Simulation summary

We ran RPBE//r2SCAN+rVV10 on the reaction Zn(en)* + 2 F* → Zn vacancy + ZnF2(en)(g) (en = ethylenediamine) at a top Zn atom (originally bonded to 4 F and 1 O) on fluorinated (10-10) facet of wurtzite-phase ZnO carrying 11.9 F per square nanometre (surface unit cell of 1.34 nm²) (remark: not checked against measurements; the surface is metastable, as it has a lower form) and found that its desorption energy of the etch product is 0.62 eV.
We ran rev-vdW-DF2 on Si(CH3)2 on Ir(111) and found that its net Bader charge on the adsorbate is 0.88 e, its work function change on adsorption (one adsorbate per 1.03 nm²) is -0.65 eV and its highest harmonic wavenumber of the adsorbate is 3000 cm-1.